First-principles data

r2SCAN run on wurtzite ZnO, (0001) film at -3% biaxial strain, lowest unconstrained path found for polarization reversal in 48 formula units (remark: not checked against measurements) finished: energy barrier for polarization reversal = 77.6 meV per formula unit
r2SCAN run on Al3Ni2 (P-3m1), Ti on the Al site (TiAl), Al 1a site (remark: not checked against measurements) finished: relative formation energy of Ti (most stable site = 0) under extreme Ni-rich conditions, at which a native defect forms at no energy cost = 0.20 eV, relative formation energy of Ti (most stable site = 0) under extreme Al-rich conditions, at which a native defect forms at no energy cost = 0.85 eV, formation energy above that of the most favorable Ti site, for chemical potentials at the middle of their allowed range = 0.53 eV
r²SCAN+rVV10 run on clean (0001) surface of ruthenium, tetrakis(dimethylamido)hafnium adsorbed on a full inhibitor layer of iodoethane (bound by EtI → C2H4* + I* + ½ H2; 2.5 per nm²), less one molecule per cell,, surface cell area 1.57 nm² (remark: not checked against measurements; the inhibitors move aside, over an unknown barrier) finished: non-dissociative adsorption energy (negative if bound) = -1.28 eV
r2SCAN run on Si, complex of the vacancy and H at an interstitial site (V_Si–H_i), charge -1, C3v symmetry, local vibrational mode: the highest of 2, mainly a stretch of Si-H (remark: the ground state's spin is unsure) finished: harmonic wavenumber ν̃ = 2147 cm-1, vibrational wavenumber in the harmonic approximation using a cell with 64 sites and a single k point = 2088 cm-1, harmonic LVM frequency ω after D-for-H substitution at the defect = 1543 cm-1, wavenumber ν̃ in the harmonic approximation (Si-30 replacing one Si-28 atom 1.48 Å away from the defect's H) = 2145 cm-1
ωB97M-V//r²SCAN+rVV10 run on amorphous Si3N4 with 4.3 NH2 and 4.3 NH per nm², reaction [C2H3O2]* + Hf(NEtMe)4 → NEtMe* + [C2H3O2]Hf(NEtMe)3 (Hf(NEtMe)4 = tetrakis(ethylmethylamido)hafnium) at a full inhibitor layer of acetic acid (bound by AcOH + NH2* → C2H3O2* + NH3; 4.3 per nm²), less one molecule per cell,, 1.16 nm² cell (remark: not checked against measurements; from a constrained structure, not a true saddle; its edge-sharing tetrahedra may be unusually reactive; one patch of a glass that a learned potential made; the slab has a lower form) finished: TS energy relative to separated reactants = 0.67 eV
optB88-vdW//rev-vdW-DF2 run on surface step cyclo[C(CH2CH3)CH2CH2CH2CH]* → cyclo[C(CH2CH3)CH2CH2CHCH]* + H* on the Ru/Si-terminated CsCl-type RuSi(110) surface (remark: the same calculation in rev-vdW-DF2 missed its lab check) finished: Ea from the adsorbed reactant = 0.97 eV, transition-state level on the energy profile, with the gas-phase reactant as zero = 0.06 eV
LC-ωPBE-D3(BJ)/SMD//B3LYP-D4 run on reaction of water with GeH2(GeH3)-H (a cluster model for germanium) that breaks the Ge-H bond in aqueous solution, direct pathway with no adduct intermediate, in pure water, 3 extra water molecules treated explicitly (remark: this method missed its lab check) finished: ΔGRC relative to isolated reactants (T = 25 °C) = 20.5 kJ mol⁻¹, Gibbs energy of activation Δ‡G from separated reactants (germanium–oxygen bond formation, germanium–hydrogen bond cleavage and 4 hydrogen transfers, T = 25 °C) = 189.8 kJ mol⁻¹, G(product complex) − G(separated reactants) at 25 °C = 22.7 kJ mol⁻¹
harmonic transition-state theory on RPBE//rev-vdW-DF2 run on reaction HCl* + O* → OH* + Cl* on Al-terminated θ-CuAl2(001) precovered with 13.7 O per nm², supercell area of 1.46 nm² (remark: the surface itself rearranges; the layer rearranges into a lower form than its reference; the layer has a lower arrangement that the search missed; the layer rearranges into a higher form than its reference, and a lower one may exist; may include a further rebuilding of the surface; the path may rise further; only an estimate, as no saddle converged; may be too fast, as any rise to the separated fragments isn't counted) finished: log10(k_rev/s⁻¹) at 300 °C, per site at unit coverages = -11.9
r2SCAN run on low-density amorphous InGaZnO4 (5.53 g/cm³), Ga atom (bonded to 5 O; 3.60 Å from the defect) at interstitial H (charge -1; as H on metal; nearest metals Zn at 1.7 Å, In at 1.9 Å, Ga at 3.1 Å, Ga at 3.4 Å and Zn at 3.4 Å) (remark: such values missed their lab check; a learned potential made the glass; usually not the lowest form at this charge) finished: quadrupole interaction constant C_Q of the ⁷¹Ga nucleus = 8.3 MHz, asymmetry parameter of the nuclear quadrupole interaction = 0.87
r²SCAN with half a core hole run on amorphous In-Ga-Zn oxide (In:Ga:Zn = 5:1:6), O atom (neighbours In at 2.07 Å (which has 5 O), In at 2.16 Å (6 O), In at 2.20 Å (6 O)), defect-free, quenched sample 2, 1 eV broadening, energy scale calibrated to ZnO's measured peak (remark: not checked against measurements; a learned potential made the glass) finished: X-ray absorption cross-section σ at O K-edge peak 1 of 3 = 1.13 Mb, O K-edge XAS intensity at the top of peak 2 of 3 (as a cross section) = 0.94 Mb, maximum cross-section of the 3rd of 3 peaks in the O K-edge absorption spectrum = 0.37 Mb
DLPNO-CCSD(T)/CBS//B3LYP-D4 plus ωB97M-V/SMD solvation run on Si-O bond breaking by F⁻ in the water-solvated Si(CH3)2F-OSiH3 cluster model of a low-dielectric-constant organosilicate, associative attack at 1 molar etchant, with 3 more water molecules included explicitly (remark: this method missed its lab check) finished: ΔGRC relative to isolated reactants (T = 25 °C) = 43.1 kJ mol⁻¹, G(TS1) − G(separated reactants) for Si–F formation at 25 °C = 54.6 kJ mol⁻¹, ΔG(separated reactants → intermediate adduct) at 25 °C = 41.0 kJ mol⁻¹, ΔG_TS2 relative to the free reactants (Si-O breaking, T = 25 °C) = 76.3 kJ mol⁻¹, G(product complex) − G(separated reactants) at 25 °C = 52.6 kJ mol⁻¹
r²SCAN+rVV10//rev-vdW-DF2 run on the reaction NH3* + Cl* → NH2* + HCl* on Rh(111) precovered with 6.0 Cl per nm², 1.01 nm² cell (remark: the same calculation in rev-vdW-DF2 missed its lab check on clean surfaces' barriers; the slab's lower magnetic state isn't used) finished: Ea relative to separately adsorbed reactants = 2.13 eV, activation energy of the reverse reaction from the separately adsorbed products = 0.65 eV
rev-vdW-DF2 run on α-cristobalite SiO2(101) with 4.9 single silanols per nm², band of the Si-O stretch of O bonded to Mo and Si (one mode per cell) at the reacting site after the step O-H* + Mo(NtBu)2(NMe2)2 → O-Mo(NtBu)2(NMe2)* + HNMe2, 1.6 nm² cell (remark: not checked against measurements; the product may have lower forms) finished: IR intensity per cell with the field normal to the surface = 140 km/mol
ωB97M-V//ωB97X-D3(BJ) run on removal of CO from gaseous W(CO)2(PH3) to leave W(CO)(PH3) (remark: not checked against measurements) finished: bond cleavage energy at 0 K = 2.53 eV
PBEsol run on Pd at the Σ9 (221)[1-10] symmetric tilt grain boundary in fcc Cu, one solute atom per 0.77 nm² (remark: only its sign in r2SCAN was checked against measurements) finished: change in Griffith work of interfacial separation per solute atom (Rice-Wang, negative if embrittling), solute at the energetically preferred site on either fracture surface = -0.01 eV
rev-vdW-DF2 run on reaction SiH4* + F* → SiH3* + HF* on Si-terminated C54-TiSi2(111) (remark: not checked against measurements; a pose with a barely broken bond is lower) finished: reaction energy for separately adsorbed reactants and products = 0.72 eV
ωB97M-V//ωB97X-D3(BJ) run on gaseous Mo(CO)2(NH3)⁺, quartet, cation of: amminedicarbonylmolybdenum (remark: a ground state's spin is unsure) finished: electronic energy of the S = 1/2 state relative to the S = 3/2 state = 0.12 eV
transition-state theory on rev-vdW-DF2//r²SCAN+rVV10 run on β-ZrF4(-111), ligand transfer F* + Si(CH3)4 → CH3* + SiF(CH3)3, which hands CH3 to a top Zr atom (originally bonded to 6 F), 1.80 nm² cell (remark: r2SCAN+rVV10 missed its lab check on barriers) finished: log10 of the rate coefficient in s⁻¹ for crossing the activation barrier from the adsorbed state, 150 °C = -10.9, log10 of the rate coefficient in s⁻¹ for crossing the activation barrier from the adsorbed state, 250 °C = -6.7, log10 of the rate coefficient in s⁻¹ for crossing the activation barrier from the adsorbed state, 350 °C = -3.8
HSE06//r²SCAN+rVV10 run on initially clean Ge(100)-p(2×2) with buckled dimers after adsorption of 1.6 H atoms per nm², removal of one surface atom as GeH2(g), 1.28 nm² supercell (remark: not checked against measurements; an upper bound) finished: ΔE_rem (minimum over sites found, any ligands supplied by the surface) = 4.78 eV
CCSD(T)//ωB97X-D3(BJ) run on gas-phase dissociation SiEt(OMe)2 → SiEt(OMe) + OCH3 (remark: not checked against measurements) finished: bond cleavage energy at 0 K = 3.37 eV
r²SCAN molecular dynamics run on bare m-HfO2(-111) surface, one impact of a neutral 50 eV Ne atom, incident along the normal, aimed at a point 0.1 Å from the highest Hf atom, on a line that passes 1.69 Å from O at the top and 0.10 Å from Hf 0.9 Å below the top, slab at 0 K, depths below the host's highest atom, negative above it (remark: the pseudopotentials make the closest collision's repulsion too high; one trajectory, not a mean) finished: kinetic energy (KE) of the substrate atoms at a simulation time of 0.6 fs = 0.00 eV, kinetic energy (KE) of the substrate atoms at a simulation time of 3.6 fs = 0.00 eV, kinetic energy (KE) of the substrate atoms at a simulation time of 6.5 fs = 0.00 eV, kinetic energy (KE) of the substrate atoms at a simulation time of 9.5 fs = 0.01 eV, kinetic energy (KE) of the substrate atoms at a simulation time of 12.7 fs = 0.40 eV, kinetic energy (KE) of the substrate atoms at a simulation time of 14.7 fs = 4.69 eV
HSE06 run on substitutional O2 on the S site in freestanding single-layer 1T-HfS2 (remark: depends on the cell's size; one charge is never the lowest in HSE06 (negative U); such values missed their lab check) finished: acceptor level (0/-1) above Ev = 2.45 eV, acceptor level (0/-1) below Ec = -0.26 eV, (0/-1) transition level referenced to vacuum = -4.61 eV
RPBE//r²SCAN+rVV10 run on ZnF2(110), reaction Zn* + 2 F* + HCOOH(g) → Zn vacancy + ZnF(HCOO)(g) + HF(g) at a top Zn atom (originally bonded to 5 F), 1.65 nm² cell (remark: r2SCAN+rVV10 missed its lab check on which materials etch) finished: overall reaction energy per atom removed = 1.81 eV
ωB97M-V/SMD//B3LYP-D4 run on second intermediate in the aqueous cleavage of the Si-O bond of Si(OSiH3)2F-OSiH3 (a cluster model of SiO2) by water (helped by F⁻), 3 further explicit waters, etchant at 1 mol/L, associative path; at this point: adduct finished: Wiberg bond index (WBI) for the Si-O bond to the departing group = 0.64, IAO charge on the central Si atom = 1.89 e, IAO atomic charge on the departing O atom = -1.00 e
r2SCAN run on amorphous phase of In-Ga-Zn-O with 1:1:4 cation stoichiometry, H atom (neighbours Zn at 1.65 Å (which has 3 O), Zn at 1.77 Å (4 O); nearest O at 2.55 and 2.66 Å) at an O vacancy holding one H (charge -1; as H on metal; the missing O was bonded to 4 Zn; nearest metals Zn at 1.9 Å, Zn at 2.1 Å, Zn at 2.1 Å, Zn at 2.8 Å and Zn at 3.0 Å) (remark: such values missed their lab check, which had only other elements; a learned potential made the glass; it may ionize in a larger cell; metals trap two of the electrons, and in HSE06 such forms are almost never as stable as charge +1) finished: quadrupolar coupling C_Q(²H) = 0.052 MHz, asymmetry parameter of the nuclear quadrupole interaction = 0.63
ωB97M-V//ωB97X-D3(BJ) run on gas-phase dissociation MoCp(OMe)⁺ → MoCp⁺ + OCH3 (remark: not checked against measurements) finished: D(0 K) = 4.59 eV
PBE0-D3(BJ)//ωB97X-D3(BJ) run on electron-induced dipolar dissociation (DD) of an isolated VS molecule into V⁺ and S⁻ (remark: not checked against measurements) finished: thermodynamic threshold (T = 0 K) = 9.00 eV
r2SCAN run on Ni substituting for Mo at the (112)[1-10] symmetric tilt grain boundary in C11b MoSi2, substituting on the most open Mo site, one solute atom per 0.82 nm² (remark: not checked against measurements) finished: solute segregation energy, referenced to a substitutional site in bulk MoSi2 (negative values favour segregation) = 0.10 eV
harmonic transition-state theory on RPBE//rev-vdW-DF2 run on the reaction iPr-amd* → CH3CH(CH3)NC(CH3)NC(CH3)CH3* + H* on Al/Ni-terminated NiAl(110), iPr-amd: N,N'-diisopropylacetamidinate finished: log10 k_fwd (s⁻¹) at 200 °C = -4.5, log10 k_fwd (s⁻¹) at 300 °C = -1.6, log10 k_fwd (s⁻¹) at 400 °C = 0.4, log10(k_rev/s⁻¹) at 300 °C, per site at unit coverages = 5.1
HSE06-D3(BJ)//r²SCAN+rVV10 run on MgF2(110), reaction Mg(CH3)* + F* + CH4(g) → Mg(CH3)2* + HF(g) at a top Mg atom (originally bonded to 5 F), 1.58 nm² cell (remark: not checked against measurements; a state may be metastable) finished: ligand uptake energy (negative = exothermic) = 3.52 eV
PBEsol run on Sr-site-substituted SrTiO3 in the perovskite structure (1 Ba per 4 f.u.), (110) film at +2% biaxial strain, space group Pm, pseudocubic axes a ≤ b, single domain at 0 K and fixed strain (remark: the same calculation in r2SCAN+rVV10 missed its lab check; for one orientation of the dopants; the cell is polar, so this may be a frozen ferroelectric's response; omits the quantum motion that keeps real SrTiO3 non-polar) finished: average static dielectric constant = 87.7, static out-of-plane permittivity = 99.2, static κ along the a axis = 102, b-axis static k value = 102, c-axis static dielectric constant = 59.3
HSE06 at r²SCAN's lattice run on 4H-SiC (P63mc), B on Si's site next to a vacancy of C, 4H polytype, charge +1, C3v symmetry finished: average distance between the defect B atom and 3 neighboring C atoms = 1.637 Å